Ba2Au2SbAs (P-6m2) / r2SCAN+rVV10 / mean Bader basin volume (Ba) 26.8 Å³ / mean Bader basin volume (Au) 29.0 Å³ / mean Bader basin volume (Sb) 32.7 Å³ / mean Bader basin volume (As) 29.0 Å³